| Formula | Case | Method | Mean N–Si distance over 3 neighbors of the defect N atom in a 64-site cell with one k-point [Å] | Mean O–Si distance over 2 neighbors of the defect O atom in a 64-site cell with one k-point [Å] |
|---|---|---|---|---|
| diamond cubic elemental silicon | Nᵢ–Oᵢ pair, charge +1, Cs symmetry | HSE06 at r²SCAN's lattice | 1.733 | 1.768 |